| Crystal | Space group | Case | Theory | Remark | Result |
|---|---|---|---|---|---|
| rhombohedral CdZn2S3 | R3 | neutral missing Cd atom (site 2 of 2), 24-atom host supercell | PBE | doubtful: the moment doesn't fit the electron count, so bands are partly filled on this k-mesh | net spin magnetic moment per cell 1.484 μB; largest local magnetic moment (spin contribution) 0.188 μB |
| trigonal InGa5N6 | P3m1 | C atom occupying a N lattice site (site 2 of 6), 16.7% C-doped | PBE+D3(BJ) | doubtful | net spin magnetic moment per cell 0.130 μB; largest local magnetic moment (spin contribution) 0.021 μB |
| half-Heusler ScNiSb | - | neutral Sc antisite on the Ni site, 24-atom host supercell | r2SCAN | doubtful | net spin magnetic moment per cell 0.407 μB; largest local magnetic moment (spin contribution) 0.071 μB |
| HgZnTe2 | P3m1 | Ga substituting for Zn, 11.1% Ga | PBE | doubtful | net spin magnetic moment per cell 0.244 μB; largest local magnetic moment (spin contribution) 0.049 μB |
| HfNCl | R-3m | neutral Hf vacancy, 24-atom cell | PBE+D3(BJ) | - | net spin magnetic moment per cell 2 μB; largest local magnetic moment (spin contribution) 0.350 μB |
| cubic EuB6 | Pm-3m | neutral missing Eu atom, 28-atom host supercell | PBEsol | - | net spin magnetic moment per cell 19.63 μB; largest local magnetic moment (spin contribution) 6.551 μB |
| monoclinic ordered AlAs0.25Sb0.75 | Cm | neutral missing As atom, 32-atom host supercell | HSE06 | - | net spin magnetic moment per cell 1 μB; largest local magnetic moment (spin contribution) 0.080 μB |
| rhombohedral ordered InGa0.5Al0.5O3 | R3 | neutral missing Al atom, 40-atom host supercell | PBE | doubtful | net spin magnetic moment per cell 2.998 μB |
| orthorhombic ordered Ga0.75Al0.25N | Cmmm | C atom occupying a N lattice site (next to 1 Al and 5 Ga), 6.25% C-doped | LDA | doubtful | net spin magnetic moment per cell 0.167 μB; largest local magnetic moment (spin contribution) 0.037 μB |
| zinc-blende AlP | F-43m | neutral missing P atom, 54-atom host supercell | LDA | doubtful: the moment doesn't fit the electron count, so bands are partly filled on this k-mesh | net spin magnetic moment per cell 0.750 μB; largest local magnetic moment (spin contribution) 0.105 μB |
| trigonal Zn3In2S6 | P3m1 | neutral missing In atom (6-fold site), 33-atom host supercell | PBE+D3(BJ) | doubtful: the moment doesn't fit the electron count, so bands are partly filled on this k-mesh | net spin magnetic moment per cell 1.348 μB; largest local magnetic moment (spin contribution) 0.166 μB |
| hexagonal InAlO3 | P6_3/mmc | Mg atom occupying an Al lattice site, 1 out of 6 | r2SCAN+D3(BJ) | - | net spin magnetic moment per cell 1 μB; largest local magnetic moment (spin contribution) 0.140 μB |
| hexagonal ScAgO2 | P6_3/mmc | neutral Ag antisite on the Sc site, 32-atom host supercell | HSEsol | doubtful | net spin magnetic moment per cell 0.500 μB; largest local magnetic moment (spin contribution) 0.214 μB |
| trigonal ordered ZnS0.5Se0.5 | P3m1 | Cu atom occupying a Zn lattice site (next to 3 S and 1 Se), +3% (0001) epitaxial strain, dopant fraction 1/18 | PBE | doubtful | net spin magnetic moment per cell 0.262 μB; largest local magnetic moment (spin contribution) 0.114 μB |
| trigonal ordered GaTe0.75Se0.25 | P3m1 | Sb atom occupying a Te lattice site (site 2 of 3), 1 out of 12 | r2SCAN+D3(BJ) | doubtful: the moment doesn't fit the electron count, so bands are partly filled on this k-mesh | net spin magnetic moment per cell 0.556 μB; largest local magnetic moment (spin contribution) 0.044 μB |
| tetragonal ordered Hf0.25Zr0.75O2 | P-4m2 | Ta atom occupying a Zr lattice site (site 2 of 2), 16.7% Ta-doped | PBE | - | net spin magnetic moment per cell 0.919 μB |
| tetragonal ordered AcOBr0.5Cl0.5 | P4mm | S atom occupying a Cl lattice site, 1 out of 4 | LDA | - | net spin magnetic moment per cell 1 μB; largest local magnetic moment (spin contribution) 0.398 μB |
| Al2BP3 | I-4m2 | neutral B vacancy, 30-atom cell | PBE+D3(BJ) | doubtful | net spin magnetic moment per cell 0.000 μB; largest local magnetic moment (spin contribution) 0.000 μB |
| orthorhombic ordered Cd0.5Mg0.5BrI | Pmm2 | Te atom occupying a Br lattice site (next to 2 Cd), 25% Te-doped | PBE+D3(BJ) | - | net spin magnetic moment per cell 1 μB; largest local magnetic moment (spin contribution) 0.429 μB |
| orthorhombic ordered Ta1.5Nb0.5O5 | Amm2 | H atom occupying an O lattice site (site 3 of 6), 1 out of 20 | LDA | doubtful | net spin magnetic moment per cell 0.001 μB; largest local magnetic moment (spin contribution) 0.001 μB |
| tetragonal CdIn2O4 | I4_1/amd | P atom occupying an O lattice site, 1 out of 16 | PBEsol | doubtful | net spin magnetic moment per cell 0.256 μB; largest local magnetic moment (spin contribution) 0.076 μB |
| hexagonal ordered AlSe0.5S0.5 | P-6m2 | neutral S antisite on the Al site (next to 1 Al and 3 Se), 72-atom host supercell | PBE+D3 | doubtful: the moment doesn't fit the electron count, so bands are partly filled on this k-mesh | net spin magnetic moment per cell 0.725 μB; largest local magnetic moment (spin contribution) 0.189 μB |
| ZrHf3O8 | P-4m2 | Nb substituting for Hf (site 1 of 2), 1 in 6 | PBEsol | doubtful: the moment doesn't fit the electron count, so bands are partly filled on this k-mesh | net spin magnetic moment per cell 0.875 μB; largest local magnetic moment (spin contribution) 0.388 μB |
| cubic MgO2 | - | neutral interstitial Li, 24-atom host supercell | LDA | - | net spin magnetic moment per cell 1 μB; largest local magnetic moment (spin contribution) 0.119 μB |
| monoclinic ordered W0.5Mo0.5SSe | Pm | Sb atom occupying a Mo lattice site (site 2 of 2), 1 out of 4 | r2SCAN+D3(BJ) | doubtful | net spin magnetic moment per cell 1 μB |
| rhombohedral ordered LiTa0.5Nb0.5O3 | R-3 | Mo atom occupying a Nb lattice site, 1 out of 4 | PBE | doubtful | net spin magnetic moment per cell 0.333 μB; largest local magnetic moment (spin contribution) 0.246 μB |
| rhombohedral In2O3 | - | Hg atom occupying an In lattice site, 1 out of 12 | PBE+D3(BJ) | - | net spin magnetic moment per cell 1 μB; largest local magnetic moment (spin contribution) 0.138 μB |
| Y2Nb2N4SeS | P-6m2 | C substituting for N (3-fold site), 25% C | PBE | doubtful | net spin magnetic moment per cell 0.347 μB; largest local magnetic moment (spin contribution) 0.144 μB |
| In3GaAs4 | P-43m | neutral In-on-As antisite, 32-atom cell | PBE+D3 | doubtful: the moment doesn't fit the electron count, so bands are partly filled on this k-mesh | net spin magnetic moment per cell 0.820 μB; largest local magnetic moment (spin contribution) 0.234 μB |
| defect chalcopyrite ZnIn2Se4 | - | neutral missing In atom (site 1 of 2), 35-atom host supercell | LDA | - | net spin magnetic moment per cell 0.988 μB; largest local magnetic moment (spin contribution) 0.413 μB |
| In6TeSe3S2 | - | Bi atom occupying a S lattice site in a sheet, 1 out of 6 | r2SCAN+D3(BJ) | doubtful | net spin magnetic moment per cell 1 μB |
| trigonal Hf2SnSe6 | P-3m1 | P atom occupying a Se lattice site (site 1 of 3), 1 out of 24 | LDA | doubtful | net spin magnetic moment per cell 0.332 μB; largest local magnetic moment (spin contribution) 0.025 μB |